According to HISS, the (010) surface of InAl4P2As3 (Cm) (4.0 Å film) (remark: doubtful: it includes the strain energy of another functional's geometry) has a surface energy of 0.7 J/m2.

According to HISS, the titanium nickel phosphide TiNi4P2 (P4_2/mnm, tetragonal) has a density of states within about 0.4 eV of the Fermi level of 0.496 states/eV per atom.

At the PBEsol level, AsO6SbSr(11-20) surface (P312, trigonal) (film 7.7 angstroms in thickness) shows an electron affinity of 4.9 eV.

According to SCAN+rVV10, δ-AlLiO2(110) surface (film 8.2 angstroms in thickness) has an electron affinity of 1.8 eV.

According to HSE06, the (100) face of ytterbium copper arsenide YbCuAs2 (P4/nmm, tetragonal) (film 3.9 angstroms in thickness) has a density of states within about 0.2 eV of the Fermi level of 0.217 states/eV per atom.

At the r2SCAN level, a neutral tellurium vacancy defect in Cd4Hg2Se5Te (P3m1, trigonal) (48 atoms/cell) shows a mean outward shift of the defect site's first shell of neighbours of -0.316 Å and a largest shift of a host atom of 0.653 Å.

At the r2SCAN level, a carbon-on-nitrogen substitution in magnesium tantalum nitride MgTaN2 (I4_1/amd, tetragonal) (1 out of 16) shows a density of states within about 0.4 eV of the Fermi level of 0.208 states/eV per atom.

According to HSE06, the (100) face of zirconium germanide Zr2Ge (I4/mmm, tetragonal) (film 3.9 angstroms in thickness) (remark: doubtful: it includes the strain energy of another functional's geometry) has a surface energy of 1.9 J/m2.

At the GAM level, the (10-11) surface of CoPd (R-3m) (9.1 Å film) shows a density of states within about 0.2 eV of the Fermi level of 1.084 states/eV per atom, a spin polarisation near the Fermi level of -71.97 % and a largest spin moment on one atom of 2.024 μB.

According to PBEsol, intermetallic MnCuGa(11-20) surface (P-6m2, hexagonal) (film 10.2 angstroms in thickness) has a density of states within about 0.2 eV of the Fermi level of 0.659 states/eV per atom, a spin polarisation near the Fermi level of -40.44 % and a largest spin moment on one atom of 3.398 μB.

According to PBEsol, the (010) surface of NbCoP (Pnma) (7.1 Å film) has a work function of 4.4 eV.

At the LDA level, a (100)-oriented slab of tantalum gallium carbide Ta4Ga2C (thickness: approx. 7 Å, indexing: ordered cell, substitution: Nb for outermost Ta) shows a work function of 4.5 eV.